Crystal, Functional, Shortest nearest-neighbor distance across the interface [Å], Interface dipole potential step ΔV [eV]
trinickel diselenide (10-11) [R32] on a Sb2Te2Se (0001) [R-3m] substrate, r²SCAN+rVV10, 2.66, 0.22
P63/mmc Ti3Al(10-10) on I41/amd TiO2(101), r²SCAN+rVV10, 1.94, -1.55
Fm-3m Co2MnGa(111) on P-3m1 SnSe2(0001), r²SCAN+rVV10, 2.34, -1.37
Pm-3m SrMg(110) on F-43m InAs(110), r²SCAN+rVV10, 2.79, -1.55
scandium trialuminide (110) [Pm-3m] on a sodium tetrafluoroaluminate (010) [Cmcm] substrate, r²SCAN+rVV10, 2.31, 1.61
Cmcm NiB(010) on C2/m AlNbO4(001), r²SCAN+rVV10, 2.15, 0.93
Pd20Te7 (01-12) [R-3] on an yttrium scandate (001) [Pnma] substrate, r²SCAN+rVV10, 2.03, 0.43
P4/mmm FeNi(101) on R-3c Ga2O3(0001), r²SCAN+rVV10, 2.12, 0.46